DFT results

rev-vdW-DF2 run on reaction Ir(EtCp)(chd)* → Ir(EtCp)* + chd* on Ir(111) precovered with 7.4 O per nm², 1.61 nm² cell, chd: 1,3-cyclohexadiene (remark: this method missed its lab check on clean surfaces' barriers; any barrier to entering the layer is left out; DFT didn't follow the whole path) finished: TS energy vs. gas-phase reactant = 0.03 eV
r2SCAN+rVV10//rev-vdW-DF2 run on dissociation step CH2C(CH2)N(a) → CH2CN(a) + CH2(a) on the Si-terminated NiSi2(111) slab with extra Si preadsorbed at an areal density of 15.6 nm⁻², simulation cell of 1.15 nm² in the surface plane (remark: the same calculation in rev-vdW-DF2 missed its lab check on clean surfaces' barriers; the surface itself rearranges; the barrier may be too low, as DFT didn't follow the whole path) finished: TS energy shift, covered minus clean surface, gas-referenced = 0.59 eV
PBEsol on rescaled r2SCAN geometries run on W2C (P-31m, trigonal), O interstitial migration (remark: not checked against measurements) finished: classical energy barrier to three-dimensional migration (no ZPE) = 1.91 eV, 3D diffusion barrier with r2SCAN zero-point correction = 1.90 eV
r2SCAN run on AlTa2C (P63/mmc, hexagonal), vacancy-mediated migration of Sc, starting from an Sc_Al–V_Al pair, whose minimum-energy arrangement puts Sc on the Ta sublattice finished: μ(Sc) in the lowest-energy state = 0 Bohr magnetons, relaxation volume Ω_rel of the lowest-energy state = 6.2 Å³, closest Sc-C contact in the lowest-energy structure = 2.24 angstrom, closest Sc-Al contact in the lowest-energy structure = 2.80 angstrom
DD-PBE0 on HSE06 geometries run on baddeleyite-type HfO2, F–Ti complex (F_i–Ti_Hf), charge -2, spin 1/2, about C1 symmetry, nucleus: Ti with 7 O at 1.97 to 2.39 Å, part of the defect and with the most spin (remark: transition-metal guests' couplings missed their lab check; the orbital term is left out, and may be large) finished: dipolar hyperfine constant T for ⁴⁷Ti (A∥ = a_iso + 2T) = 16.2 MHz
r2SCAN run on non-crystalline Ga2O3, O atom (bonded to 3 Ga; 3.19 Å from the defect) at an O vacancy with one H 2.3 Å away (charge -1; as H on metal; the missing O was bonded to 3 Ga; the metals nearest to the vacant site are Ga at 1.0 Å, Ga at 1.7 Å, Ga at 3.0 Å, Ga at 3.5 Å and Ga at 3.6 Å) (remark: not checked against measurements; a learned potential made the glass; metals trap two of the electrons; includes a lasting rearrangement of the glass; without the cell's charged background, about 0.2 eV higher per unit of positive charge; with the core hole its sign may differ) finished: O 1s binding energy shift in the initial-state approximation, relative to the O mean in the pristine film = 0.48 eV, initial-state chemical shift of the O 1s XPS binding energy from the same atom's defect-free value = 0.04 eV
r2SCAN run on interstitial H in the near-interface region of the HfO2/In-terminated InAs(001) system, 7.1 Å into the InAs from interface 2, the lower cation-terminated (001) face of InAs against HfO2, bonded to 1 As at charge +1, bonded to 1 In at charge -1 (remark: one site in one model; shallow levels aren't counted; its depth differs with its charge) finished: charge state stable throughout the band gap of InAs = 1 e
RPBE//r2SCAN+rVV10 run on β-Si3N4(0001) with a mixed termination of 6.0 NH2 nm⁻² and 6.0 NH nm⁻², etch step (*N)2(*NH)Ti(NH2) + HF(g) + H2O(g) → (*N)2(*NH)TiF + H2O(g) + NH3(g) (HF replacing NH2, with H2O as the proton's relay; Ti in place of the reacting Si atom), periodic slab with a lateral area of 1.50 nm² (remark: r2SCAN+rVV10 missed its lab check on barriers; a higher saddle may lie on the way; a proton is already shared or passed in the adsorbed state) finished: activation energy from the adsorbed state = 0.27 eV